Calculated properties

| compound | space group | case | functional | remark | result | experiment |
|---|---|---|---|---|---|---|
| CsIBr6 | No. 166 | - | DFT-r2SCAN | doubtful: two programs disagree under PBEsol | direction-averaged optical dielectric constant 5.415; n_∞ (orientational average) 2.327 | - |
| RbCdBiI6 | No. 149 | at 1.5 gigapascals | DFT-r2SCAN | - | direction-averaged optical dielectric constant 4.498; n_∞ (orientational average) 2.121; birefringence Δn (n_e − n_o) -0.177 | - |
| CsRbLi4Br6 | No. 12 | keeping the CsRbLi4Cl6 lattice | DFT-r2SCAN | - | direction-averaged optical dielectric constant 3.102; n_∞ (orientational average) 1.761 | - |
| CsKRb2Li4Te4 | No. 107 | (001) biaxial strain, ε = -1.5% | HLE16 | - | direction-averaged optical dielectric constant 3.573; n_∞ (orientational average) 1.890; birefringence Δn (n_e − n_o) -0.074 | - |
| MgHgTe2 | No. 122 | - | DFT-PBEsol | doubtful | direction-averaged optical dielectric constant 8.952; directionally averaged lattice thermal conductivity κ_L at 300 K 1.155 W m-1 K-1; 300 K lattice thermal conductivity (LTC) transverse to the c axis 1.164 W m-1 K-1; lattice thermal conductivity in the c direction at 300 K 1.136 W m-1 K-1; directionally averaged lattice thermal conductivity at 300 K without isotope scattering 1.161 W m-1 K-1; n_∞ (orientational average) 2.992 | - |
| FrPbF3 | No. 221 | - | DFT-PBEsol | - | direction-averaged optical dielectric constant 3.200; n_∞ (orientational average) 1.789; birefringence Δn (n_e − n_o) 0.000 | - |
| CuAl3As2Te2 | No. 115 | - | DFT-r2SCAN | doubtful | direction-averaged optical dielectric constant 8.532; n_∞ (orientational average) 2.921 | - |
| BeZnTeS | No. 8 | - | DFT-PBEsol | - | direction-averaged optical dielectric constant 7.358; n_∞ (orientational average) 2.713 | - |
| Ag2ZnSiTe4 | I-4 | - | r2SCAN+D4 | doubtful | direction-averaged optical dielectric constant 9.225; n_∞ (orientational average) 3.037 | - |
| BaMgPt2O6 | No. 38 | - | DFT-PBEsol | doubtful | direction-averaged optical dielectric constant 8.315; n_∞ (orientational average) 2.884 | - |
| Y2ScCu3O6 | No. 12 | - | DFT-PBEsol | - | direction-averaged optical dielectric constant 5.396; n_∞ (orientational average) 2.323 | - |
| AlAsO4 | No. 141 | - | DFT-r2SCAN | - | direction-averaged optical dielectric constant 3.472; n_∞ (orientational average) 1.863; birefringence Δn (n_e − n_o) 0.171 | AlAsO4 (trigonal, P3121): refractive index = 1.596 (at 589.6 nm) |
| Na2AcYTe2S2 | No. 10 | - | DFT-PBEsol | - | direction-averaged optical dielectric constant 6.105; n_∞ (orientational average) 2.471 | - |
| BaSrMgMoO6 | No. 216 | - | EV93 | - | direction-averaged optical dielectric constant 4.617; n_∞ (orientational average) 2.149; birefringence Δn (n_e − n_o) 0.000 | - |
| Ca2SiSe2S2 | No. 9 | - | r2SCAN+D3(BJ) | - | direction-averaged optical dielectric constant 4.994; n_∞ (orientational average) 2.235 | - |
| Ba4P2O | No. 64 | (001) biaxial strain, ε = -1% | DFT-r2SCAN | - | direction-averaged optical dielectric constant 7.027; n_∞ (orientational average) 2.651 | - |